{"compound": "loss of the CH3C(O)CC(CH3)O ligand from adsorbed Ir(CH3C(O)CC(CH3)O)(C2H4)2, giving Ir(C2H4)2* + CH3C(O)CC(CH3)O*, on Ir(211)", "method": "rev-vdW-DF2", "length of the breaking Ir-O bond in the transition state [Å]": 2.72, "magnitude of the TS imaginary frequency with the slab atoms held fixed [1/cm]": 135, "net Bader charge of the adsorbate at the transition state [e]": -0.66, "ZPE correction to E_a,fwd [eV]": -0.04}
{"compound": "the reaction Ir(acac)2* → Ir(acac)* + acac* on Al/Ir-terminated IrAl(110)", "system": "acac: acetylacetonate", "method": "rev-vdW-DF2", "remark": "DFT didn't follow the whole path", "length of the breaking Ir-O bond in the transition state [Å]": 2.10, "magnitude of the TS imaginary frequency with the slab atoms held fixed [1/cm]": 141, "net Bader charge of the adsorbate at the transition state [e]": -1.43, "ZPE correction to E_a,fwd [eV]": -0.04}